First-principles data

rigid-ion Morse (force field) run on Zn2Sc3AlO8 (R-3m), +2% biaxial strain in the (0001) plane, other dimensions held finished: strain energy = 10.94 meV per atom, average of the two in-plane principal stresses (tension taken as positive) = 7.371 GPa
revPBE run on BiAlO3 (R3m), +1.2% biaxial strain in the (0001) plane finished: strain energy = 3.308 meV per atom, average of the two in-plane principal stresses (tension taken as positive) = 3.657 GPa
MACE-MPA-0 (machine-learned potential) run on orthorhombic ZnGeN₂, (001) biaxial strain, ε = +1% finished: strain energy = 2.830 meV per atom, average of the two in-plane principal stresses (tension taken as positive) = 3.760 GPa
DFT-PBEsol run on Na2Be2O3 (P21/c), +3.38% shear strain between [001] and [010] finished: strain energy = 2.721 meV per atom, τ_shear = 2.867 GPa
PBE+D3(BJ) run on ordered In₀.₅Ga₀.₅S₀.₁₂₅Se₀.₈₇₅ (#6), uniaxial strain ∥ [010]: +2.4% finished: strain energy = 2.911 meV per atom, σ (uniaxial, tension positive) = 1.484 GPa
DFT-PBE run on ordered Hf₀.₅Zr₀.₅O₂ (#115), +3% uniaxial deformation along [001], cell otherwise fixed finished: strain energy = 6.954 meV per atom, σ (uniaxial, tension positive) = 6.590 GPa
DFT-PBE run on Ge2SiN4 (P21/m), +1.5% biaxial strain in the (001) plane (remark: doubtful) finished: strain energy = 5.935 meV per atom
MACE-MPA-0+D3(BJ) (machine-learned potential) run on wurtzite AlN (#186), uniaxial strain ∥ [112̄0]: -1.5% finished: strain energy = 2.302 meV per atom, σ (uniaxial, tension positive) = -4.790 GPa